Calculated properties

TiPtSi (No. 62)
functional: BEEF-vdW
calculated density: 9.98 g/cc
decomposition energy ΔEd (compound minus competing phases): -110 meV/atom
electronic density of states at the Fermi level N(EF): 0.18 per eV per atom

Hf5Sn2 (No. 63)
functional: r2SCAN
calculated density: 11.96 g/cc
decomposition energy ΔEd (compound minus competing phases): 39 meV/atom
E_coh: 5.77 eV per atom
electronic density of states at the Fermi level N(EF): 0.55 per eV per atom

RuNbO4 (No. 109)
functional: r2SCAN
calculated density: 6.39 g/cc
decomposition energy ΔEd (compound minus competing phases): 17 meV/atom
E_coh: 6.11 eV per atom
electronic density of states at the Fermi level N(EF): 0.11 per eV per atom

Fe2Al3 (No. 139)
functional: OFR2
calculated density: 5.31 g/cc
electronic density of states at the Fermi level N(EF): 0.78 per eV per atom

Sc3Mg2Os (P-3m1)
functional: r2SCAN
calculated density: 5.23 g/cc
E_coh: 4.11 eV per atom
electronic density of states at the Fermi level N(EF): 0.557 per eV per atom

Fe2Ga2Se5 (No. 12)
functional: r²SCAN+rVV10
calculated density: 5.42 g/cc
decomposition energy ΔEd (compound minus competing phases): 65 meV/atom
E_coh: 3.76 eV per atom

FeCoGa2 (No. 123)
functional: OFR2
calculated density: 9.17 g/cc
electronic density of states at the Fermi level N(EF): 0.72 per eV per atom

BiPt2Te3 (No. 164)
functional: r2SCAN
calculated density: 10.44 g/cc
decomposition energy ΔEd (compound minus competing phases): 1 meV/atom
E_coh: 3.81 eV per atom
electronic density of states at the Fermi level N(EF): 0.43 per eV per atom

ZrNb2Te6 (P-31m), no spin
functional: r²SCAN+D4
calculated density: 6.76 g/cc
electronic density of states at the Fermi level N(EF): 0.634 per eV per atom

Zr2Pd (Fd-3m)
functional: r²SCAN+rVV10
calculated density: 7.88 g/cc
decomposition energy ΔEd (compound minus competing phases): 80 meV/atom
E_coh: 5.88 eV per atom
electronic density of states at the Fermi level N(EF): 1.23 per eV per atom
expt.: Zr2Pd (amorphous): density = 7.84 g/cm³ (melt-spun metallic glass, nominal composition)

Hg4SiS6 (No. 9)
functional: r²SCAN+rVV10
calculated density: 6.65 g/cc
decomposition energy ΔEd (compound minus competing phases): 8 meV/atom
E_coh: 2.76 eV per atom
expt.: density = 6.67 g/cm³ (monoclinic)

UCo2Ge2 (No. 12)
functional: r2SCAN
calculated density: 10.60 g/cc
decomposition energy ΔEd (compound minus competing phases): 64 meV/atom
E_coh: 4.88 eV per atom
electronic density of states at the Fermi level N(EF): 0.71 per eV per atom

BaV2N4 (No. 162)
functional: r2SCAN
calculated density: 4.47 g/cc
decomposition energy ΔEd (compound minus competing phases): -53 meV/atom
E_coh: 5.55 eV per atom

MnFe2Sn3 (No. 65)
functional: r2SCAN
calculated density: 7.74 g/cc
decomposition energy ΔEd (compound minus competing phases): 40 meV/atom
E_coh: 3.70 eV per atom
electronic density of states at the Fermi level N(EF): 0.62 per eV per atom

Sr16YSc15O40 (No. 8)
functional: r2SCAN
calculated density: 4.43 g/cc
decomposition energy ΔEd (compound minus competing phases): 76 meV/atom
E_coh: 6.28 eV per atom

In2SnTe (No. 160)
functional: r²SCAN+rVV10
calculated density: 5.48 g/cc
decomposition energy ΔEd (compound minus competing phases): 62 meV/atom
E_coh: 2.97 eV per atom
electronic density of states at the Fermi level N(EF): 0.12 per eV per atom

Th2Mn12P7 (No. 174)
functional: r²SCAN+rVV10
calculated density: 7.36 g/cc
decomposition energy ΔEd (compound minus competing phases): 8 meV/atom
E_coh: 4.50 eV per atom
electronic density of states at the Fermi level N(EF): 0.52 per eV per atom

LiGa5 (No. 191)
functional: r²SCAN+rVV10
calculated density: 5.21 g/cc
E_coh: 2.73 eV per atom
electronic density of states at the Fermi level N(EF): 0.397 per eV per atom

BaYCuTe3 (Cmcm)
functional: r²SCAN+rVV10
calculated density: 6.03 g/cc
decomposition energy ΔEd (compound minus competing phases): -35 meV/atom
E_coh: 4.52 eV per atom

Ga2SeS (P-3m1)
functional: r²SCAN+rVV10
calculated density: 4.50 g/cc
decomposition energy ΔEd (compound minus competing phases): 11 meV/atom
E_coh: 3.66 eV per atom

Ra2HoSbO6 (No. 225)
functional: r2SCAN
calculated density: 9.03 g/cc
decomposition energy ΔEd (compound minus competing phases): -122 meV/atom

ZnNiSi2O6 (No. 15)
functional: r²SCAN+U
calculated density: 4.26 g/cc
decomposition energy ΔEd (compound minus competing phases): 11 meV/atom

CaPtGe (No. 62)
functional: r2SCAN
calculated density: 8.69 g/cc
decomposition energy ΔEd (compound minus competing phases): -19 meV/atom
E_coh: 4.86 eV per atom
electronic density of states at the Fermi level N(EF): 0.41 per eV per atom

Al15TiW8O48 (P312)
functional: r2SCAN
calculated density: 6.62 g/cc
decomposition energy ΔEd (compound minus competing phases): 51 meV/atom
E_coh: 6.42 eV per atom
electronic density of states at the Fermi level N(EF): 0.18 per eV per atom